Task: estimate the LAK result for Cu2Al3 (space group P-3m1) (remark: not checked against measurements).
Answer: a-axis ρ₀λ figure of merit in the constant-mean-free-path approximation 13.4 ×10⁻¹⁶ Ω m², c-axis ρ₀λ figure of merit in the constant-mean-free-path approximation 15.3 ×10⁻¹⁶ Ω m² and orientation-averaged ρ₀λ figure of merit in the constant-mean-free-path approximation 14.0 ×10⁻¹⁶ Ω m²